{"compound": "Ti2Ru5GaB2", "space_group": "P4/mbm", "system": "99Ru Mössbauer spectrum", "method": "r2SCAN", "mean isomer shift δ with respect to metallic ruthenium [mm/s]": -0.21}
{"compound": "Ca2Ru5B4", "space_group": "#69", "system": "99Ru Mössbauer spectrum", "method": "r2SCAN", "mean isomer shift δ with respect to metallic ruthenium [mm/s]": -0.12}
{"compound": "Zr5Ru4Au", "space_group": "#123", "system": "99Ru Mössbauer spectrum", "method": "r2SCAN", "mean isomer shift δ with respect to metallic ruthenium [mm/s]": -0.02}
{"compound": "CaYRu2Si4", "space_group": "#6", "system": "99Ru Mössbauer spectrum", "method": "r2SCAN", "mean isomer shift δ with respect to metallic ruthenium [mm/s]": -0.25}
{"compound": "Zr2Ru5SiB2", "space_group": "#127", "system": "99Ru Mössbauer spectrum", "method": "r2SCAN", "mean isomer shift δ with respect to metallic ruthenium [mm/s]": -0.24}
{"compound": "C13H5ClO9Ru3", "space_group": "#2", "system": "99Ru Mössbauer spectrum", "method": "r²SCAN+rVV10", "mean isomer shift δ with respect to metallic ruthenium [mm/s]": -0.09}
{"compound": "CrRu3Si2", "space_group": "#123", "system": "99Ru Mössbauer spectrum", "method": "r2SCAN", "mean isomer shift δ with respect to metallic ruthenium [mm/s]": -0.32}
{"compound": "V5Ru6Rh", "space_group": "#71", "system": "99Ru Mössbauer spectrum", "method": "r2SCAN", "mean isomer shift δ with respect to metallic ruthenium [mm/s]": 0.05}
{"compound": "ScZr4Ru5", "space_group": "#123", "system": "99Ru Mössbauer spectrum", "method": "r2SCAN", "mean isomer shift δ with respect to metallic ruthenium [mm/s]": -0.06}
{"compound": "Sc6Ru5Zn", "space_group": "#71", "system": "99Ru Mössbauer spectrum", "method": "r2SCAN", "mean isomer shift δ with respect to metallic ruthenium [mm/s]": -0.10}
{"compound": "Ru4AlGe3", "space_group": "#123", "system": "99Ru Mössbauer spectrum", "method": "r2SCAN", "mean isomer shift δ with respect to metallic ruthenium [mm/s]": -0.59}
{"compound": "Zr3Ru4Zn", "space_group": "#123", "system": "99Ru Mössbauer spectrum", "method": "r2SCAN", "mean isomer shift δ with respect to metallic ruthenium [mm/s]": -0.19}
{"compound": "Ta4WRu3", "space_group": "#139", "system": "99Ru Mössbauer spectrum", "method": "r2SCAN", "mean isomer shift δ with respect to metallic ruthenium [mm/s]": -0.03}
{"compound": "Ba4Ru3O10", "space_group": "#139", "system": "99Ru Mössbauer spectrum", "method": "r2SCAN", "mean isomer shift δ with respect to metallic ruthenium [mm/s]": -0.38}
{"compound": "Ti4Ru5Sn", "space_group": "P4/mmm", "system": "99Ru Mössbauer spectrum", "method": "r2SCAN", "mean isomer shift δ with respect to metallic ruthenium [mm/s]": -0.14}
{"compound": "RuAs3", "space_group": "P-1", "system": "99Ru Mössbauer spectrum", "method": "r2SCAN", "mean isomer shift δ with respect to metallic ruthenium [mm/s]": -0.48}
{"compound": "NbRu5Si4", "space_group": "#123", "system": "99Ru Mössbauer spectrum", "method": "r2SCAN", "mean isomer shift δ with respect to metallic ruthenium [mm/s]": -0.35}
{"compound": "Ti3Ru4Ga", "space_group": "#47", "system": "99Ru Mössbauer spectrum", "method": "r2SCAN", "mean isomer shift δ with respect to metallic ruthenium [mm/s]": -0.14}
{"compound": "TaRu3", "space_group": "#44", "system": "99Ru Mössbauer spectrum", "method": "r2SCAN", "mean isomer shift δ with respect to metallic ruthenium [mm/s]": 0.01}
{"compound": "Sr8Ru3N8", "space_group": "#12", "system": "99Ru Mössbauer spectrum", "method": "r2SCAN", "mean isomer shift δ with respect to metallic ruthenium [mm/s]": 0.34}
{"compound": "Sc3Mo3Ru10B4", "space_group": "Amm2", "system": "99Ru Mössbauer spectrum", "method": "r2SCAN", "mean isomer shift δ with respect to metallic ruthenium [mm/s]": -0.10}
{"compound": "Nb2Ru3Zn2", "space_group": "#12", "system": "99Ru Mössbauer spectrum", "method": "r2SCAN", "mean isomer shift δ with respect to metallic ruthenium [mm/s]": -0.18}
{"compound": "Tb2Ru3Si5", "space_group": "#72", "system": "99Ru Mössbauer spectrum", "method": "r2SCAN", "mean isomer shift δ with respect to metallic ruthenium [mm/s]": -0.27}
{"compound": "ZrNb4Ru5", "space_group": "#123", "system": "99Ru Mössbauer spectrum", "method": "r2SCAN", "mean isomer shift δ with respect to metallic ruthenium [mm/s]": 0.02}
{"compound": "Ti2NbRu3", "space_group": "#123", "system": "99Ru Mössbauer spectrum", "method": "r2SCAN", "mean isomer shift δ with respect to metallic ruthenium [mm/s]": 0.03}
{"compound": "CrRu5Al4", "space_group": "P4/mmm", "system": "99Ru Mössbauer spectrum", "method": "r2SCAN", "mean isomer shift δ with respect to metallic ruthenium [mm/s]": -0.30}
{"compound": "ScZr3Ru4", "space_group": "#166", "system": "99Ru Mössbauer spectrum", "method": "r2SCAN", "mean isomer shift δ with respect to metallic ruthenium [mm/s]": -0.07}
{"compound": "CrRu3", "space_group": "#44", "system": "99Ru Mössbauer spectrum", "method": "r2SCAN", "mean isomer shift δ with respect to metallic ruthenium [mm/s]": 0.07}
{"compound": "Sc2Ru5ZnB2", "space_group": "#127", "system": "99Ru Mössbauer spectrum", "method": "r2SCAN", "mean isomer shift δ with respect to metallic ruthenium [mm/s]": -0.22}
{"compound": "Ba10TiRu4O20", "space_group": "#42", "system": "99Ru Mössbauer spectrum", "method": "r2SCAN", "mean isomer shift δ with respect to metallic ruthenium [mm/s]": -0.37}
{"compound": "Ba20Ru11IrO48", "space_group": "Pm", "system": "99Ru Mössbauer spectrum", "method": "r2SCAN", "mean isomer shift δ with respect to metallic ruthenium [mm/s]": -0.01}
{"compound": "Ti4Ru5Al", "space_group": "#123", "system": "99Ru Mössbauer spectrum", "method": "r2SCAN", "mean isomer shift δ with respect to metallic ruthenium [mm/s]": -0.06}